Simulation summary

Hf2Be3 (space group Cmcm) by r²SCAN -> density ρ 9.10 g/cm³, energy relative to competing phases 23 meV atom⁻¹, cohesive energy 5.01 eV atom⁻¹, D(EF) 0.54 per eV per atom
cadmium zinc selenide Cd2ZnSe3 (space group Imm2, No. 44) by r²SCAN -> density ρ 5.48 g/cm³, energy relative to competing phases 9 meV atom⁻¹, cohesive energy 2.65 eV atom⁻¹
alpha-iron(II) sulphate (space group Cmcm, No. 63) by r2SCAN+U -> density ρ 3.61 g/cm³, energy relative to competing phases -64 meV atom⁻¹; vs observed: density = 3.65 g/cm³ (α, CrVO4 type, powder, X-ray density)
lutetium manganese germanide LuMn2Ge2 (space group I4/mmm, No. 139) by r²SCAN -> density ρ 8.15 g/cm³, energy relative to competing phases -23 meV atom⁻¹, cohesive energy 4.21 eV atom⁻¹, D(EF) 0.57 per eV per atom
actinium platinum boride AcPt2B (space group P6_222, No. 180) by r²SCAN -> density ρ 13.77 g/cm³, energy relative to competing phases 34 meV atom⁻¹, cohesive energy 6.18 eV atom⁻¹, D(EF) 0.24 per eV per atom
cubic lanthanum sesquioxide (space group Ia-3, No. 206) by r²SCAN -> density ρ 5.87 g/cm³, cohesive energy 6.96 eV atom⁻¹; vs observed: density = 5.898 g/cm³ (cubic); La2O3 (P-3m1): cohesive energy = 7.04 eV per atom
KAgF4 (space group I4/mcm) by r²SCAN -> density ρ 3.75 g/cm³, energy relative to competing phases -75 meV atom⁻¹, cohesive energy 3.13 eV atom⁻¹; vs observed: density = 3.81 g/cm³ (KBrF4 type, powder, X-ray density)
indium tin antimonide InSn2Sb (space group I-42d, No. 122) by MS2 -> density ρ 5.43 g/cm³, D(EF) 0.07 per eV per atom
CdAl4P4Se (space group I-4, No. 82) by r²SCAN -> density ρ 3.21 g/cm³, energy relative to competing phases 68 meV atom⁻¹, cohesive energy 3.83 eV atom⁻¹
manganese rhodium carbide Mn2RhC (space group P6_3/mmc, No. 194) by r²SCAN -> density ρ 8.32 g/cm³, energy relative to competing phases 174 meV atom⁻¹, cohesive energy 5.00 eV atom⁻¹, D(EF) 0.53 per eV per atom
gadolinium cadmium selenide Gd2CdSe4 (space group Fd-3m, No. 227) by r2SCAN+rVV10 -> density ρ 6.05 g/cm³, energy relative to competing phases 34 meV atom⁻¹, cohesive energy 4.67 eV atom⁻¹; vs observed: Gd2CdSe4 (Th3P4 type, I-43d): density = 7.1 g/cm³ (X-ray density)
nickel iron sulfide Ni3FeS4 (space group C2/m, No. 12) by r²SCAN -> density ρ 5.20 g/cm³, energy relative to competing phases 33 meV atom⁻¹, cohesive energy 4.27 eV atom⁻¹
Li-Y-Bi compound Li3YBi2 (space group P-3m1, No. 164) by rev-vdW-DF2 -> density ρ 6.53 g/cm³, energy relative to competing phases -17 meV atom⁻¹, D(EF) 0.06 per eV per atom
Tm-Ni-Al compound TmNiAl2 (space group Cmcm, No. 63) by r²SCAN -> density ρ 6.86 g/cm³, energy relative to competing phases -37 meV atom⁻¹, D(EF) 0.39 per eV per atom
Ti5Co (space group Cmcm) by r²SCAN -> density ρ 5.19 g/cm³, energy relative to competing phases 93 meV atom⁻¹, cohesive energy 4.73 eV atom⁻¹, D(EF) 1.09 per eV per atom
Ca-Mn-Pt compound Ca2MnPt2 (space group Immm, No. 71) by r²SCAN -> density ρ 8.13 g/cm³, energy relative to competing phases -21 meV atom⁻¹, cohesive energy 4.61 eV atom⁻¹, D(EF) 0.47 per eV per atom
Cu3Mo2O9 (space group Pnma) by r2SCAN+U+rVV10 -> density ρ 4.65 g/cm³, energy relative to competing phases 37 meV atom⁻¹
Co2GeP (space group P2_1/c, No. 14) by r²SCAN -> density ρ 7.70 g/cm³, energy relative to competing phases -33 meV atom⁻¹, cohesive energy 4.55 eV atom⁻¹, D(EF) 0.17 per eV per atom
praseodymium cobalt ruthenium germanide Pr2Co3RuGe4 (space group P-4m2, No. 115) by r²SCAN -> density ρ 8.18 g/cm³, energy relative to competing phases 11 meV atom⁻¹, D(EF) 0.51 per eV per atom
Ti-Mn-Rh compound Ti3Mn2Rh (space group P4/mmm, No. 123) by r²SCAN -> density ρ 7.22 g/cm³, energy relative to competing phases 11 meV atom⁻¹, cohesive energy 4.74 eV atom⁻¹, D(EF) 0.45 per eV per atom
Cs2Hg3I8 (space group Cm) by r²SCAN -> density ρ 4.98 g/cm³, energy relative to competing phases -6 meV atom⁻¹, cohesive energy 1.81 eV atom⁻¹; vs observed: density = 5.14 g/cm³ (single crystal)
calcium pernitride (CaN2) (space group I4/mmm, No. 139) by r²SCAN -> density ρ 2.93 g/cm³, energy relative to competing phases -72 meV atom⁻¹, cohesive energy 4.53 eV atom⁻¹, D(EF) 0.08 per eV per atom
palladium vanadium oxide Pd2V8O15 (space group C2/c, No. 15) by r²SCAN -> density ρ 5.55 g/cm³, cohesive energy 5.74 eV atom⁻¹
scandium sulfide Sc6S5 (space group C2/m, No. 12) by r²SCAN -> density ρ 3.48 g/cm³, energy relative to competing phases 4 meV atom⁻¹, cohesive energy 5.47 eV atom⁻¹, D(EF) 0.44 per eV per atom